First-principles data

We ran GGA-PBEsol on randomly placed N vacancies in TaN in Fm-3m (5.8 per 100 lattice sites, or 12% of the N sites) (remark: the perfect host distorts too) and found that its shortest N–N distance is 2.77 angstrom, its minimum N–Ta nearest-neighbor distance is 2.09 angstrom and its shortest Ta–Ta distance is 2.76 angstrom.